orthorhombic Sn2GeC [Pmm2] was studied in MS2, where its near-Fermi-level density of states (DOS, window half-width ≈ 0.2 eV) equals 0.277 states/eV per atom and its mean Fermi velocity ⟨vF⟩ equals 7.845 10⁵ m/s.